Within rev-vdW-DF2, the decomposition of Si₃H₈* to SiH₃SiH₂SiH₂* + H* over silicon-terminated NiSi₂(111) with preadsorbed nickel (15.6 atoms/nm²) (simulation cell of 1.15 nm² in the surface plane) (remark: this method missed its lab check on clean surfaces' barriers) is found to have a transition-state energy referenced to the vapour-phase reactant of -3.06 eV.

Within r2SCAN, O vacancy with 2 added F atoms near the amorphous HfO₂/amorphous InGaZnO₄ interface (a-HfO₂ side of interface 1, d = 5.7 Å) (remark: one site in one model; a lower structure may be missing; includes a wider rearrangement of the stack; not checked against measurements) is found to have a binding energy of 2 F relative to free atoms (positive = bound), in charge state +2 before and after of 6.29 eV and a total detachment energy of 2 F to free atoms, Fermi level at the valence band edge of amorphous InGaZnO₄ of 6.29 eV.

Within RPBE//rev-vdW-DF2, the reaction Al(Me-amd)* → Al* + Me-amd* on Al/Cu-terminated η2-CuAl(001) (axes b < c < a) (Me-amd: N,N'-dimethylacetamidinate) (remark: the barrier may be far too high, as the path may not begin at the reactant's lowest pose; DFT didn't follow the whole path) is found to have an activation energy from the adsorbed reactant of 0.28 eV.

Within HSE06 on r2SCAN geometries, an O atom (of a hydroxyl; neighbours In at 2.08 Å (which has 3 O), In at 2.21 Å (6 O), In at 2.43 Å (5 O); H at 1.017 Å; 1.02 Å from the defect) at interstitial H (charge -1; as a hydroxyl; nearest metals In at 2.6 Å, In at 2.6 Å, In at 2.7 Å, In at 2.8 Å and In at 3.1 Å) in amorphous InGaZnO_x (In/Ga/Zn molar ratio 10/1/1) (remark: such values missed their lab check; a learned potential made the glass; it may ionize in a larger cell; metals trap two of the electrons, and in HSE06 such forms are almost never as stable as charge +1) is found to have an oxygen-17 quadrupolar coupling C_Q of -3.98 MHz and a quadrupolar asymmetry parameter ηQ of 0.40.

Within rev-vdW-DF2, the band of the O-H stretch of hydrogen-bonded OH bonded to Ru and Si (one mode per cell) at the reacting site before the step O-H* + O-Ru(EtCp)* → (O)2Ru* + EtCpH (earlier: Ru(EtCp)(dmpd) binds at O-H and loses dmpd as Hdmpd; dmpd = 2,4-dimethylpentadienyl) on amorphous SiO2 with 4.1 OH per nm² (1.5 nm² cell) (remark: such values missed their lab check in r2SCAN+rVV10; one small patch, and a learned potential made the glass) is found to have a harmonic vibrational wavenumber ν̃ of 3230 cm⁻¹.

Within optB88-vdW//rev-vdW-DF2, the reaction Ru(CH2CHCHCH2)(PhEt)* → Ru(CH2CHCHCH)(PhEt)* + H* on Ru(0001) precovered with 7.5 H per nm² (1.59 nm² cell, PhEt: ethylbenzene) (remark: the same calculation in rev-vdW-DF2 missed its lab check on clean surfaces' barriers; the barrier may be far too high, as the path may not begin at the reactant's lowest pose) is found to have a transition-state energy relative to that on the clean surface, both referenced to the gas phase of 0.57 eV.

Within r2SCAN on r2SCAN+rVV10 geometries, a Cl atom (bonded to Ta, and to 2 W of the surface; one of 2 alike) of intact adsorbed TaCl5 on clean (110) surface of tungsten (surface coverage 0.88 nm⁻²) (remark: partly dissociated, with a bond stretched by over 18%; at best metastable, as a reacted form is lower) is found to have a ground-state QTAIM charge of Cl of -0.64 e, a net Bader charge of the core-ionized chlorine atom, core-hole charge included of -0.10 e and a Bader electrons gained by the adsorbate upon core-hole creation (overestimates the charge transfer) of 0.59.

a vacant O site near the interface of orthorhombic-phase Hf₀.₅Zr₀.₅O₂(100) on amorphous Al₂O₃ (mixed Al/Hf/Zr coordination (2/1/1), 0.1 Å inside a-Al₂O₃ from interface 2) was studied in HSE06 (remark: one site in one model; this method missed its lab check), where its effective correlation energy U for defect charge q = 0 equals 0.94 eV.

Within rev-vdW-DF2//r2SCAN+rVV10, the ligand transfer F* + AlCl(CH3)2 → Cl* + AlF(CH3)2, which hands Cl to a top Al atom (originally bonded to 6 F; already with 2 Cl in place of as many F) on (011̄2) surface of α-AlF₃ at its hexacoordinate site (lateral cell area of 1.92 nm²) (remark: not checked against measurements) is found to have an adsorption energy of the reactant in the initial state, negative when bound of -1.96 eV.

Within r2SCAN+rVV10, the Mg_4 cluster on a 1T-PtSe₂ monolayer (lowest-energy 3D or upright configuration) is found to have a shortest Mg-Mg internuclear distance in the cluster of 2.96 Å, a d_min(Se_surf) of 2.63 Å, a sum of the Hirshfeld spin moments of the cluster atoms of 0.1 μ_B and a cluster adhesion energy referenced to the unrelaxed gas-phase cluster in its supported shape (positive means bound) of 3.57 eV.

Within LDA, ZB Al₀.₇₅Sc₀.₂₅N containing 4.17% magnesium and 4.17% zirconium (cation basis) (fully relaxed, single Al₃₂Sc₁₂Zr₂Mg₂N₄₈ SQS) (remark: the same calculation in HSE06 missed its lab check) is found to have a calculated bandgap energy (counting any defect levels) of 2.53 eV.

planar-constrained hexagonal h-AlN with 8.33% of the cations replaced by Mg and 8.33% by Ti (on a wurtzite-phase (0001) template at +2% epitaxial strain, single quasirandom Al₄₀Mg₄Ti₄N₄₈ supercell) was studied in LDA (remark: not checked against measurements), where its a-axis length equals 3.193 Å and its unit-cell parameter c equals 4.265 Å.

The band of the antisymmetric C-H stretch of CH3 bonded to Si (2 modes per cell) at the reacting site after the step Ga(CH3)3(g) → Ga(CH3)2* + CH3* (at two bonded surface atoms (bare Si and bare Si)) on otherwise H-saturated Si(110) surface (lateral cell size 1.3 nm²) was studied in PBEsol (remark: not checked against measurements; the product may have lower forms; rough, from few k-points), where its infrared band strength per cell, summed over the two in-plane axes equals 0.5 km/mol.

Within r2SCAN with semicore states, a Ga atom (bonded to 5 O at 1.82 to 2.14 Å) in amorphous InGaZnO_x (In/Ga/Zn molar ratio 3/1/1) (quenched sample no. 7, free of defects) (remark: such values missed their lab check; a learned potential made the glass) is found to have a ⁷¹Ga NMR quadrupolar coupling parameter C_Q of -31.1 MHz.

Within optB86b-vdW on r2SCAN geometries, niobium at an interstitial site in NTi (Fm3̄m, #225) (remark: not checked against measurements; it pushes an atom of Ti off its site) is found to have a solution energy of Nb relative to bulk Nb of 9.88 eV.

Vacancy-assisted diffusion of substitutional arsenic on phosphorus sites in cubic GaP (path: the lowest for long-range travel, charge -1) was studied in r2SCAN (remark: a rival form or path lies close; not checked against measurements), where its migration energy Em at ΔV/V0 = -1.5% (hydrostatic) equals 2.641 eV, its migration energy Em at ΔV/V0 = +1.5% (hydrostatic) equals 2.512 eV, its Em under [110] uniaxial stress at -1% strain (most favourable orientation) equals 2.563 eV and its Em under [110] uniaxial stress at +1% strain (most favourable orientation) equals 2.509 eV.

An Al atom (bonded to 3 O at 1.72 to 1.82 Å and 1 N at 1.90 Å; bonded to the added N; 0.6 Å into the amorphous InGaZn4O7 from the interface) at an O vacancy with added N (charge -1; 0.9 Å into the amorphous InGaZn4O7 from the interface) in a stack of amorphous Al₂O₃ on an amorphous InGaZn₄O₇ substrate was studied in HSE06 ΔSCF (remark: atoms' shifts narrowly missed their lab check; one small model of the interface; the frozen core made Al's shifts 12% off in test molecules), where its Al 2p binding energy shift with respect to the same atom without the defect equals -1.02 eV.

BAs (F-43m) with Mg on 3.12% of the B sites (1.1×10²¹ cm⁻³) (periodic array of neutral dopants, at the undoped r2SCAN lattice, no spin-orbit coupling) was studied in TASK on r2SCAN geometries (remark: not checked against measurements), where its spectral weight retained by the unfolded band at EF equals 68 %, its Mg contribution to the band at the Fermi level equals 2.3 % and its projected weight of the undoped band on the atom to be replaced, at the Fermi surface equals 1.3 %.

Within HISS, the boron vacancy in c-BN (M_tot = 2 μ_B at q = +1, M_tot = 3 μ_B at q = 0, metastable state at q = +1) (remark: may be a broken-symmetry spin state; such values missed their lab check) is found to have a full width at half maximum of the emission band at 0 K for electron capture at charge +1 of 0.51 eV.

Within PBEsol on r2SCAN geometries, Mo-site Pd in amorphous MoN (averaged over the different sites) (remark: not checked against measurements; a learned potential made the glass; sites were chosen for an easy hop of the host's atom) is found to have an energy barrier for hopping into an adjacent Mo vacancy of 0.30 eV.

Within rev-vdW-DF2, Al/Ru-terminated RuAl(110) with adsorbed CH₂C(O)CHCC is found to have a net QTAIM charge on the adsorbate of -1.99 e, a work function change upon adsorption at one adsorbate per 1.01 nm² of -0.29 eV and a highest harmonic wavenumber of the adsorbate of 3096 cm⁻¹.

The band of the rock of CH3 bonded to N (the highest in wavenumber of 4 such; 3 modes per cell) at the reacting site after the step C-H* + Hf(NMe2)4 → C-Hf(NMe2)3* + HNMe2 on diamond(111), with one H on each top C atom (0.9 nm² cell) was studied in PBEsol (remark: not checked against measurements; the product may have lower forms; rough, from few k-points), where its infrared band strength per cell, summed over the two in-plane axes equals 150 km/mol.

Within PBEsol ΔSCF on r2SCAN+rVV10 geometries, a B atom (bonded to 3 F, and to O of the surface) of intact adsorbed BF3 on hydroxylated anatase TiO2(001), with 4.7 terminal OH per nm² (coverage 0.78 per nm²) (remark: its lab check passed, but had no case like this; the real surface's full reconstruction is left out) is found to have a B 1s binding energy (referenced to the vacuum level of the adsorbate-free surface, calibrated to one measured line) of 199.12 eV.

V_O + N near the interface of a-HfO₂ on a-SiO₂ (a-HfO₂ side of interface 1, d = 5.5 Å) was studied in r2SCAN (remark: one site in one model; a metastable level in HSE06; the same calculation in HSE06 missed its lab check), where its Fermi level above the amorphous HfO₂ VBM at which charge states +1 and 0 have equal formation energy equals 1.03 eV.